Compound, Space group, System, Functional, Remark, Result
cubic tungsten, Im-3m, "migration of the F interstitial, under 1 bar of F2, as if the solution stayed dilute and no compound formed", r²SCAN + harmonic transition-state theory, not checked against measurements, common logarithm of the permeability coefficient in atoms per metre per second at 100 °C -26.1; common logarithm of the permeability coefficient in atoms per metre per second at 400 °C -6.6; common logarithm of the permeability coefficient in atoms per metre per second at 800 °C 2.6
V_O in W(110)/a-Al2O3/W(110), -, "5.8 Å from the electrode's outer plane at interface 1, in the amorphous Al2O3, at a site bonded to 4 Al, 8.8×10¹³ per cm²", LAK, one site in one model; another charge is nearly as low; unstable Bader basins, change in the electrode's Bader electron count caused by the defect -0.24
bare Cu2O(111), -, "ordered monolayer of the phosphonic acid C6H7O3P (R-PO(OH)2 → RPO3H* + H*, R = phenyl, H* on a surface anion), 4.84 molecules per nm², 3 per cell", BEEF-vdW on rev-vdW-DF2 geometries, "this kind of calculation missed its lab check; such changes were mostly too negative; a non-stoichiometric surface may be more stable; not every molecule is bonded to the surface; protons moved, so the layer isn't quite the equation's product; includes a rearrangement of the surface", Φ_coated − Φ_uncoated (step in E_vac at zero band bending) -1.36 eV
tetragonal SrTiO3, I4/mcm, "vacancy of O next to a vacancy of Ti, charge -1, spin 1/2, on the O site with 4 Sr and 2 Ti at a mean 2.49 Å, about C1 symmetry, nucleus: Sr with 12 O at 2.64 to 3.02 Å, 3.02 Å from the atom with the most spin", PBEsol on HSE06 geometries, this charge is never the stable one; some of the distortion may be the host's own, nuclear quadrupole coupling constant of ⁸⁷Sr 21.7 MHz; Voronoi atomic spin population ρ 0.000 electrons
AuAl2, Fm-3m, "Cl migration by the interstitial mechanism, under 1 bar each of HCl and H2, as if the solution stayed dilute and no compound formed", PBEsol + harmonic transition-state theory on rescaled r²SCAN geometries and vibrations, not checked against measurements; the barrier differs much at the rougher settings that chose the path; reaching this path from the most stable site may cost more, common logarithm of the permeability coefficient in atoms per metre per second at 100 °C -27.7; common logarithm of the permeability coefficient in atoms per metre per second at 400 °C -7.5; common logarithm of the permeability coefficient in atoms per metre per second at 800 °C 1.9
orthorhombic NaAuSn, Pnma, "r2SCAN structure, axes b < a < c", r²SCAN + spin-orbit coupling + Boltzmann transport with a constant mean free path, not checked against measurements, "orbital MR (B ⊥ I, Bλ = 100 T nm, three-axis average) 1.6 %; orbital MR (B ⊥ I, Bλ = 1000 T nm, three-axis average) 41 %; longitudinal orbital MR (three-axis average, field × mean free path = 100 T nm) 0.47 %; longitudinal orbital MR (three-axis average, field × mean free path = 1000 T nm) 9.3 %"
ZrO2 in the monoclinic P21/c phase with cation-site fractions of 6.25% Gd and 3.12% Ti and a compensating O-site vacancy fraction of 1.56%, -, "stress-free, one quasi-random Zr29Gd2TiO63 cell", HSE06, not checked against measurements, one third of the trace of the optical dielectric tensor 4.47
an antiparallel bilayer of SnS2 on GaSe in AbbA CbA stacking, -, "sites lettered from the bottom, anions in capitals, strained to a common lattice", r²SCAN+rVV10, not checked against measurements, ΔE_stack w.r.t. AbbA BaC 1.17 meV per unit cell; interlayer gap Δz between the interfacial atomic planes 3.167 angstrom; change in electrostatic potential from the bottom vacuum to the top vacuum -63.5 mV; rigid-layer shear mode frequency 16.0 cm^-1; wavenumber of the rigid-layer breathing mode 27.4 cm^-1; interlayer electron transfer (bottom to top) 2.06 ×10¹² cm⁻²